DFT results

amorphous HfO2 with 6.7 OH per nm², reaction O-H* + HfCpCl3 → O-Hf(C5H5)Cl2* + HCl (HfCpCl3 = trichloro(cyclopentadienyl)hafnium) at a full inhibitor layer of bis(dimethylamino)dimethylsilane (bound by SiMe2(NMe2)2 + H* → SiC4H12N* + C2H7N; 1.7 per nm²), 1.19 nm² cell, gas at 10 Pa / transition-state theory on r2SCAN+rVV10 (remark: not checked against measurements; from a constrained structure, not a true saddle; one patch of a glass that a learned potential made; with estimated vibrations) / Arrhenius activation energy of the reaction from the adsorbed state at 250 °C: 0.12 eV / log10(ν / s⁻¹) of the reaction out of the adsorbed state at 250 °C: 11.1 / log10 of the forward rate constant from the adsorbed state (s⁻¹) at 250 °C: 9.9 / log10 of the reaction probability per surface collision at 250 °C: -11.2
amorphous SiO$_{2}$ with 4.1×10¹⁴ OH/cm², reaction O-[C5H13O2Si]* + MoOCl4 → O-MoOCl3* + [C5H13O2Si]Cl at a full inhibitor layer of trimethoxy(propyl)silane (bound by Si(nPr)(OMe)3 + H* → SiC5H13O2* + CH4O; 2.8 per nm²), 10 Pa gas pressure, 1.45 nm² cell / transition-state theory on rev-vdW-DF2//r2SCAN+rVV10 (remark: not checked against measurements; one patch of a glass that a learned potential made; the slab has a lower form; with estimated vibrations) / Arrhenius activation energy of the reaction from the adsorbed state at 400 °C: 1.92 eV / log10 of the forward rate constant from the adsorbed state (s⁻¹) at 400 °C: -2.7 / log k$_{b}$ (base 10, backward reaction, s⁻¹) at 400 °C: 2.9 / log10 of the reaction probability per surface collision at 400 °C: -16.7